Simulation summary

With vdW-DF-cx, we obtain for InGa$_{3}$Te$_{2}$Se$_{2}$ (P3m1) a lowest q = 0 optical phonon frequency ν$_{opt}$ (minus sign if imaginary) of 18.14 cm⁻¹. Calculations on Hf$_{3}$Si$_{3}$N$_{8}$ (R3) with PET-OMAD-S (machine-learned potential) yield a lowest q = 0 optical phonon frequency ν$_{opt}$ (minus sign if imaginary) of 79.06 cm⁻¹. Calculations on InAlPAs (R3m) with PBE+D3(BJ) yield a lowest q = 0 optical phonon frequency ν$_{opt}$ (minus sign if imaginary) of 66.14 cm⁻¹. Calculations on Hg$_{4}$S$_{2}$SeTe (P3m1) (lattice fixed to that of Cd$_{4}$S$_{2}$SeTe) with DFT-r2SCAN yield a lowest q = 0 optical phonon frequency ν$_{opt}$ (minus sign if imaginary) of 10.67 cm⁻¹. With MACE-MPA-0 (machine-learned potential), we obtain for CdZn$_{4}$SeTe$_{4}$ (R$\bar{3}$m) a lowest q = 0 optical phonon frequency ν$_{opt}$ (minus sign if imaginary) of -44.92 cm⁻¹. With DFT-PBE, we obtain for cubic CaTiO$_{3}$ a lowest q = 0 optical phonon frequency ν$_{opt}$ (minus sign if imaginary) of -141.3 cm⁻¹. With PET-OMat-S (machine-learned potential), we obtain for Mo2TiVO8 (Pmmm) (remark: doubtful: it relaxed to a cell whose proportions differ from the given one's by over 8%) a lowest q = 0 optical phonon frequency ν$_{opt}$ (minus sign if imaginary) of -133.0 cm⁻¹. Calculations on BiGaN$_{2}$ (P3m1) with SevenNet-0 (machine-learned potential) yield a lowest q = 0 optical phonon frequency ν$_{opt}$ (minus sign if imaginary) of 56.66 cm⁻¹.